First-principles data

- C₁₆H₁₁Cl₂NOS (P1̄): r2SCAN+rVV10 N 2p PDOS per atom integrated over occupied states 3.7, nitrogen 2p band centre (filled states only, valence band top at zero) -6.10 eV, S 3p PDOS per atom integrated over occupied states 3.9, sulfur 3p band centre (filled states only, valence band top at zero) -3.02 eV, Cl 3p PDOS per atom integrated over occupied states 5.0, chlorine 3p band centre (filled states only, valence band top at zero) -3.56 eV
- TaFeOsAl (F4̄3m): r2SCAN Ta 5d PDOS per atom integrated over occupied states 3.9, tantalum 5d band centre (filled states only, valence band top at zero) -3.40 eV, Fe 3d PDOS per atom integrated over occupied states 7.0, iron 3d band centre (filled states only, valence band top at zero) -1.67 eV, Os 5d PDOS per atom integrated over occupied states 7.1, osmium 5d band centre (filled states only, valence band top at zero) -3.20 eV